Computed values

| Formula | Space group | Case | Method | Remark | Result |
|---|---|---|---|---|---|
| diamond cubic Si | Fd$\bar{3}$m, No. 227 | gallium–boron defect pair ($\mathrm{Ga_{Si}}$–$\mathrm{B_{Si}}$), charge -1, spin 1/2, about C3v symmetry, nucleus: Si with 1 B at 2.05 Å and 3 Si at 2.39 to 2.40 Å, 2.05 Å from the atom with the most spin, mean of 3 alike | DFT-HSE06 | probably depends on the cell's size | local spin population from Voronoi analysis 0.014 electrons; spin-up minus spin-down s occupation in the atom's PAW sphere -0.001 electrons; PAW-sphere p spin population of the atom 0.001 electrons; d-orbital spin population in the atom's PAW sphere 0.005 electrons |
| intermediate in the aqueous oxidation of the Si-Si bond of SiH(SiH3)2-SiH3 (a cluster model of silicon) by H2O2 | - | 3 further explicit waters, etchant at 1 mol/L, multistep oxidation; at this point: with the bond whole | ωB97M-V/SMD//B3LYP-D4 | - | Wiberg bond index (WBI) for the Si-Si bond to the departing group 0.93; charge of the central Si in Knizia's intrinsic atomic orbital scheme -0.03 e; IAO partial charge of the leaving silicon atom 0.52 e |
| clean Ru(0001) | - | F atom (bonded to Mo, and to Ru of the surface; F-Mo 2.10 Å, F-surface Ru 2.19 Å; one of 2 alike) of intact adsorbed MoF6, adsorbed at an areal density of 0.99/nm² | PBEsol ΔSCF on r²SCAN+rVV10 geometries | not checked against measurements; at best metastable, as a reacted form is lower | F 1s core-level shift (CLS) from F bound to Mo in gas-phase MoF$_6$ after conversion to the vacuum scale by adding the adsorbate-free surface's work function -4.54 eV |
| Hf(OEt)4 adsorbed on amorphous SiO2 with 4.1 OH per nm² | - | coverage 0.34 per nm², reacted: split into HfC6H15O3 (on O) and C2H5O (on Si), 1 Hf-O bond opened | r²SCAN+rVV10 | this method missed its lab check; one small patch, and a learned potential made the glass; counts from the monomer, though the vapour can be largely dimers; the surface is metastable, as it has a lower form; other products may be lower | reactive adsorption energy relative to the gas-phase molecule (negative = exothermic) -1.97 eV |
| a free-standing (211) film of 3 cation layers cut from antipolar orthorhombic (Pbca) HfO2 | - | indexed on a 10.0 × 5.2 × 5.0 Å cell, bare | LDA on r²SCAN+rVV10 geometries | not checked against measurements | E$_{surf}$ (mean of both faces) 1.55 J/m²; relative energy ΔE referenced to monoclinic P21/c bulk 751.5 meV per cation; E(parent bulk) − E(monoclinic P21/c bulk) 28.9 meV per cation; absolute value of the vacuum-level discontinuity across the film 0.00 eV |
| gas-phase dissociation SiCl2(PMe3) → SiCl2 + PMe3 | - | - | ωB97M-V//ωB97X-D3(BJ) | not checked against measurements | D_0 1.03 eV |
| amorphous InGaZnO4 with 6.9 OH per nm² | - | reaction Ru(tmm)(CO)3 → Ru(tmm)(CO)2* + CO (Ru(tmm)(CO)3 = tricarbonyl(trimethylenemethane)ruthenium) at a full inhibitor layer of (dimethylamino)trimethylsilane (bound by SiMe3(NMe2) + H* → SiC3H9* + C2H7N; 3.4 per nm²), less one molecule per cell,, 1.16 nm² cell | r²SCAN+rVV10 | not checked against measurements; from a constrained structure, not a true saddle; one patch of a glass that a learned potential made; the slab has a lower form | energy of the transition state with respect to the separated reactants 1.82 eV; transition-state energy relative to the adsorbed state 2.42 eV; shift of the transition-state energy by the inhibitor, inhibited less uninhibited surface, each at its best site 1.15 eV |
| Al$_8$Mo$_3$ | C2/m, No. 12 | exchange of a host Mo atom with a neighboring Mo vacancy, 3.33 Å hop between equivalent Mo(4i) sites, fractional vector (-0.19, 0, -0.32), β = 101° | r²SCAN + a wind-force scattering model | this method missed its lab check; the scattering model may not suit this case; may be far off, as the crystal has few carriers; the calculated sign isn't robust; its sign is often wrong in transition metals | electromigration wind-force coefficient K, Z*$_{wind}$ × ρ, with j parallel to the jump vector (negative = force in the direction of electron flow) -4008 uOhm cm |